Simulation summary

bilayer SnS₂ stacked AbC AcB with one layer rotated in plane by 180° (under a vertical pressure of 2 GPa, sites lettered from the bottom, anions in capitals) was studied in LDA (remark: not checked against measurements), where its absolute VBM position (referenced to the vacuum above) equals -6.682 eV and its conduction band edge E_c relative to the vacuum level on the upper side equals -5.480 eV.